Simulation summary

Formula  Space group  Case  experiment  Theory  Remark  Result
Mg2CdZnS4  I-42m  -  -  Boltzmann equation in r²SCAN+rVV10  -  κ_L,max/κ_L,min at 300 K (r2SCAN, BTE) 1.33; r2SCAN BTE phonon thermal conductivity κ_ph in the direction of poorest heat conduction at 300 K 7.90 W/(m·K); r2SCAN+vdW average phonon linewidth-to-frequency ratio at 300 K 1.2 %; average κ_L at 300 K (BTE, r2SCAN) 9.65 W/(m·K)
(0001) rhombohedral lead hafnate surface  No. 148  -  -  r²SCAN+rVV10  -  surface energy 0.17 J m-2
orthorhombic BiMn₂O₅  No. 55  -  -  Meep, on r²SCAN with the gap of HSE06  -  extinction ratio of the wire grid at 248 nm 30.9 dB; transmittance of the wire-grid polariser at a wavelength of 248 nm 43 %
monoclinic Hf₂Sb₃Te  No. 11  -  -  r²SCAN+rVV10  -  cell volume per atom 24.3 A^3/atom
triclinic O₂₄VZr₁₁  No. 1  -  -  r²SCAN, with HSE06's ε∞  -  maximum thickness-extensional electromechanical coupling k_t² 0.3 %; g_33,max 13.0 mV m/N; maximum piezoelectric energy-harvesting FOM (e31,f)²/(ε_0ε_r) 0.8 GPa; maximum thickness-shear electromechanical coupling coefficient k² 0.6 %
trigonal Ca₅Nb₄O₁₅  No. 165  -  -  HSE06 hybrid DFT  -  cell volume per atom 12.4 A^3/atom
Mg3ZnGa3  C2/m  (113) surface  -  DFT (PBEsol)  -  surface energy 0.77 J m-2
monoclinic BeK₂O₂  No. 14  -  -  r2SCAN meta-GGA  -  electron density-of-states effective mass 0.48 m_e; density of states effective mass of holes m_dh 21.65 m_e; minimum energy separation to the next conduction band for states near the CBM 2.04 eV; minimum directional electron effective mass 0.45 m_e; maximum directional electron effective mass 0.53 m_e; magnitude of the exchange splitting of the conduction band edge 0.00 eV
Ti2SnC MAX phase  P63/mmc  -  bulk modulus = 152 GPa (MAX phase)  r2SCAN meta-GGA  -  B_0 146 GPa
LiBaYTe3  Cmcm  -  -  MPB, on r²SCAN with the gap of HSE06  -  minimum wavelength for anomalous GVD in a waveguide 901 nm
orthorhombic AlFeGa  No. 47  species: O2  -  r2SCAN meta-GGA  -  energy liberated on incorporation of O₂ 10.69 eV per molecule; O₂ mass uptake (step 1) 1.7 %
Zn2SiS4  I-42m  bands: hse06, direction: fastest, kelvin: 300, field: 100, length: 50, mass: 0.375  -  ensemble Monte Carlo (on r²SCAN's valleys corrected by HSE06, with an input set by hand)  with an input chosen by hand  electron v_avg from x = 0 to 50 nm under an applied field of 100 kV/cm 0.76 10⁷ cm/s; MC-simulated electron mobility μ_n along the applied field 110 cm2/V·s
cubic MnPbRh₂  No. 225  -  -  r2SCAN meta-GGA  -  density 12.10 g/cm3; decomposition energy (negative if stable) 0 meV atom⁻¹; cohesive energy E_c 4.52 eV atom⁻¹; electronic DOS g(E_F) 0.32 per eV per atom
tetragonal MnNi₅  No. 123  -  -  r2SCAN meta-GGA  -  modulus of rigidity 100 GPa; elastic modulus 256 GPa
orthorhombic As₂Ca₂Mg  No. 36  -  -  r²SCAN+rVV10  -  enthalpy of formation -1.27 eV atom⁻¹
(011) PbCl2-type barium chloride surface  -  -  -  r2SCAN meta-GGA  -  surface energy 0.29 J m-2